Calculated properties

With a learned potential, we obtain for a-Si0.85Sr0.15Ox a density of 2.552 g/cm³, an atom density of 65.75 atoms/nm³ and an average cation coordination of 4.371.

With r2SCAN+rVV10, we obtain for a-Si0.57P0.3Ca0.13O2.02 (remark: a learned potential made the glass) a density of 2.362 g/cm³, an elastic modulus of 52.5 GPa, an average cation CN of 4.24, a mean bond distance of 1.724 Å and a formation energy per atom (E_form) of -2.80 eV/atom.

With r2SCAN+rVV10, we obtain for a-Nb0.57Ti0.43O2.29 (remark: a learned potential made the glass) a density of 4.171 g/cm³, an elastic modulus of 82.9 GPa, an average cation CN of 5.57, a mean bond distance of 1.947 Å and a formation energy per atom (E_form) of -3.01 eV/atom.

Calculations on amorphous Co0.75B0.2Nb0.05 alloy with DFT-r2SCAN (remark: a learned potential made the glass) yield a density of 8.401 g/cm³, an average coordination number of 12.2, a mean bond distance of 2.426 Å and a formation energy per atom (E_form) of 0.0137 eV/atom.

With r2SCAN+rVV10, we obtain for amorphous indium zinc tin oxide (Zn/(In+Zn+Sn) = 0.19, Sn/(In+Zn+Sn) = 0.15) (remark: a learned potential made the glass) a density of 6.583 g/cm³, an elastic modulus of 105 GPa, an average cation CN of 5.33, a mean bond distance of 2.116 Å and a formation energy per atom (E_form) of -1.74 eV/atom.

With r2SCAN+rVV10, we obtain for a-Se0.54Si0.19Te0.15Sb0.12 (remark: a learned potential made the glass) a density of 4.194 g/cm³, an elastic modulus of 13.3 GPa, an average coordination number of 2.54, a mean bond distance of 2.453 Å and a formation energy per atom (E_form) of -0.255 eV/atom.

Calculations on a-Se0.64Sb0.22Ge0.14 with r2SCAN+rVV10 (remark: a learned potential made the glass) yield a density of 4.685 g/cm³, an elastic modulus of 16.0 GPa, an average coordination number of 2.54, a mean bond distance of 2.515 Å and a formation energy per atom (E_form) of -0.195 eV/atom.

Calculations on a-Sn0.56Al0.16Zn0.16Hf0.12O1.76 with r2SCAN+rVV10 (remark: a learned potential made the glass) yield a density of 6.359 g/cm³, an elastic modulus of 125 GPa, an average cation CN of 5.48, a mean bond distance of 2.029 Å and a formation energy per atom (E_form) of -2.19 eV/atom.

With r2SCAN+rVV10, we obtain for a-In0.36Ga0.25Zn0.25Sn0.14O1.45 (remark: a learned potential made the glass) a density of 6.213 g/cm³, an elastic modulus of 111 GPa, an average cation CN of 5.07, a mean bond distance of 2.049 Å and a formation energy per atom (E_form) of -1.79 eV/atom.

Calculations on amorphous Si59Al41 oxynitride with 59% N with r2SCAN+rVV10 (remark: a learned potential made the glass) yield a density of 2.999 g/cm³, an elastic modulus of 186 GPa, an average cation CN of 4.13, a mean bond distance of 1.772 Å and a formation energy per atom (E_form) of -1.87 eV/atom.

Calculations on a-S0.71Ge0.19Te0.1 with r2SCAN+rVV10 (remark: a learned potential made the glass) yield a density of 2.893 g/cm³, an elastic modulus of 13.4 GPa, an average coordination number of 2.39, a mean bond distance of 2.239 Å and a formation energy per atom (E_form) of -0.110 eV/atom.

Calculations on a-Si0.5La0.31Mg0.19O1.66 with r2SCAN+rVV10 (remark: a learned potential made the glass) yield a density of 4.033 g/cm³, an elastic modulus of 74.8 GPa, an average cation CN of 5.10, a mean bond distance of 2.077 Å and a formation energy per atom (E_form) of -3.27 eV/atom.

With a learned potential, we obtain for a-La0.47Si0.47Ta0.06O1.8 a density of 4.756 g/cm³, an atom density of 67.79 atoms/nm³ and an average cation coordination of 5.694.

Calculations on amorphous Fe0.64Si0.16B0.15Hf0.05 alloy with DFT-r2SCAN (remark: a learned potential made the glass) yield a density of 7.455 g/cm³, an average coordination number of 11.9, a mean bond distance of 2.516 Å and a formation energy per atom (E_form) of -0.104 eV/atom.

With r2SCAN+rVV10, we obtain for a-Hf0.49La0.4Ti0.11O1.8 (remark: a learned potential made the glass) a density of 7.509 g/cm³, an elastic modulus of 116 GPa, an average cation CN of 6.51, a mean bond distance of 2.268 Å and a formation energy per atom (E_form) of -3.73 eV/atom.

Calculations on a-Zn0.69Zr0.19Hf0.12O1.31 with r2SCAN+rVV10 (remark: a learned potential made the glass) yield a density of 5.966 g/cm³, an elastic modulus of 102 GPa, an average cation CN of 4.74, a mean bond distance of 2.028 Å and a formation energy per atom (E_form) of -2.37 eV/atom.

With r2SCAN+rVV10, we obtain for amorphous Si58Ca28Zr14 oxynitride with 26% N (remark: a learned potential made the glass) a density of 3.198 g/cm³, an elastic modulus of 92.2 GPa, an average cation CN of 4.86, a mean bond distance of 2.019 Å and a formation energy per atom (E_form) of -2.66 eV/atom.

Calculations on amorphous Fe0.4Co0.35Zr0.16Mo0.09 alloy with DFT-r2SCAN (remark: a learned potential made the glass) yield a density of 8.102 g/cm³, an average coordination number of 12.5, a mean bond distance of 2.690 Å and a formation energy per atom (E_form) of 0.0683 eV/atom.

With r2SCAN+rVV10, we obtain for a-Zr0.65Ga0.19Ta0.16O1.98 (remark: a learned potential made the glass) a density of 6.081 g/cm³, an elastic modulus of 128 GPa, an average cation CN of 6.21, a mean bond distance of 2.081 Å and a formation energy per atom (E_form) of -3.27 eV/atom.

Calculations on a-Hf0.5Nb0.5O2.25 with r2SCAN+rVV10 (remark: a learned potential made the glass) yield a density of 6.602 g/cm³, an elastic modulus of 104 GPa, an average cation CN of 6.09, a mean bond distance of 2.046 Å and a formation energy per atom (E_form) of -3.25 eV/atom.

Calculations on a-Si0.46Zr0.24Al0.23Ti0.07O1.89 with r2SCAN+rVV10 (remark: a learned potential made the glass) yield a density of 3.268 g/cm³, an elastic modulus of 86.1 GPa, an average cation CN of 4.62, a mean bond distance of 1.832 Å and a formation energy per atom (E_form) of -3.17 eV/atom.

Calculations on a-Te0.42Se0.31Sb0.15Ge0.12 with r2SCAN+rVV10 (remark: a learned potential made the glass) yield a density of 5.238 g/cm³, an elastic modulus of 19.1 GPa, an average coordination number of 2.49, a mean bond distance of 2.650 Å and a formation energy per atom (E_form) of -0.0575 eV/atom.

Calculations on a-Se0.68Sb0.13Ga0.11Ge0.08 with a learned potential yield a density of 4.645 g/cm³, an atom density of 33.70 atoms/nm³ and an average coordination number of 2.642.

Calculations on a-Zn0.74Si0.26O1.26 with r2SCAN+rVV10 (remark: a learned potential made the glass) yield a density of 4.498 g/cm³, an elastic modulus of 83.8 GPa, an average cation CN of 4.10, a mean bond distance of 1.890 Å and a formation energy per atom (E_form) of -2.05 eV/atom.